First-principles data

BiSbTe$_3$, 2D sheet
functional: WC
remark: doubtful
E$_{vac}$ − E$_{CBM}$: 4.58 eV

Ti$_2$CoCu in P4/mmm
functional: r²SCAN
volume per atom: 13.5 A^3/atom

VZrCN in R3m
functional: r²SCAN
calculated density: 6.555 g/cc
mean nearest-neighbour distance: 2.162 Å
length of lattice vector a: 3.120 Å
cell length c: 15.17 Å
mean distance d$_{avg}$ of the 6 nearest atoms from the V site: 2.140 Å

BaSrHf₂O₆ in Pmm2, (100) plane strained biaxially by +1%
functional: PBE+rVV10L
electron effective mass: 0.49 m0